BaMgS2 (P4/mmm) by PBEsol (remark: doubtful: the cell and its end members may not have kept one structure) => energy of mixing from MgS and BaS in the Fm-3m structure 344.2 meV/atom